Simulation summary

RPBE run on YB [R-3m], (0001)-oriented surface finished: OH adsorption energy (RPBE) = -2.33 eV
r2SCAN run on CdZr3N4 [I4/mmm] finished: magnetization M = 0.00 Bohr magnetons per atom
r2SCAN run on Hf₄N [P-43m], no spin finished: D_calc = 11.71 g/cm3, cohesive energy Ec = 6.48 eV atom⁻¹, Fermi-level density of states = 1.854 per eV per atom
RPBE run on bcc Au, (211)-oriented surface finished: H adsorption energy (RPBE) = 0.43 eV, Cl adsorption energy (RPBE) = 0.14 eV, ΔE_H* − ΔE_Cl* (RPBE) = 0.29 eV
r2SCAN run on Sc₄HfN₅ [Immm], chlorine at an interstitial site (Clᵢ) (remark: with one N atom pushed out of its site, with the framework broken) finished: E_bind (single Cl interstitial) = -6.37 eV
BEEF-vdW run on Sr₂Pt₇Ga₁₂ [P-6] finished: formation energy per atom = -0.65 eV atom⁻¹
QSGW with the vertex run on Bi₂Mg₄O₉ [P-3c1] finished: bandgap Eg (QSGW + vertex) = 4.41 eV, vertex-corrected QSGW direct band gap = 4.41 eV
r2SCAN, without spin-orbit coupling, at 300 K run on Ga₂GeS [I-42d] finished: DOS effective mass of electrons mde = 0.09 m0, m*_DOS,h = 1.76 m0
r2SCAN+rVV10 run on rhombohedral Al₄C₃ finished: formation energy per atom = -0.23 eV atom⁻¹ [observed: formation enthalpy -51.6 kcal/mol, or -0.32 eV/atom (298 K)]
the study of a defect (r2SCAN+rVV10, against HSE06's band edges) run on As₄S₅ [P2₁/m], gallium substituting for arsenic (GaAs) finished: E_f(defect) at EF = (EV + EC)/2 for the most favorable chemical potentials = 1.08 eV
r2SCAN run on Cu₂Nb₈O₂₁ [C2/m] finished: bulk modulus = 225 GPa
HSE06 run on Na₂SiO₃ [Cmc2₁] finished: theoretical energy band gap = 5.69 eV
r2SCAN, of the electrons alone, at long wavelengths run on ordered Ba₀.₅Ca₀.₅O₂ [P-1] finished: linear birefringence = 0.132, n = 1.825
r2SCAN run on HfZr2N2 [C2/m] finished: formation energy per atom = -1.59 eV atom⁻¹
r2SCAN run on C40 TaSi2 [P6422], dilute Tc solute finished: enthalpy of solution of Tc substituting for Ta = -1.09 eV, solution energy of Tc on the Ta site at saturation = 0.48 eV, ΔV per Tc-for-Ta substitution = -4.9 Å3, Eb(Tc_Ta–vacancy) = 0.36 eV
r2SCAN run on Ra₅ScO₆ [C2/m], (001)-oriented surface finished: surface energy per unit area = 0.08 J/m2
RPBE run on MnCo₈ [I4/mmm], (301)-oriented surface finished: H adsorption energy (RPBE) = -0.47 eV, Cl adsorption energy (RPBE) = -1.21 eV, ΔE_H* − ΔE_Cl* (RPBE) = 0.75 eV
r2SCAN+rVV10 run on Cu₉Se₈ [R3m] finished: formation energy per atom = -0.16 eV atom⁻¹
r2SCAN run on Os₇B₃ [P6₃mc] finished: bulk modulus = 366 GPa
r2SCAN run on Ti₃Sn₇O₂₀ [Cmmm], (010)-oriented surface finished: valence band maximum below the vacuum level = 7.71 eV
rev-vdW-DF2 run on Ta5Te2 [I4/mmm] finished: average volume per atom = 21.1 Å3/atom
r2SCAN, against HSE06's band edges run on Al2CS [I-42d], Zn on Al's site finished: acceptor ionization energy = 1.01 eV, depth ΔE of the deepest defect level from the closer of Ec and Ev = 1.01 eV, defect-related photoluminescence (PL) peak energy = 1.15 eV, classical barrier for nonradiative carrier capture = 0.93 eV
r2SCAN run on HfTe₄ [P4/mcc] finished: lowest antisite pair formation energy = 3.44 eV
HSEsol run on Pb₁₁MgSn₄Te₁₆ [Cm] finished: D_calc = 7.72 g/cm3, energy relative to competing phases = 12 meV atom⁻¹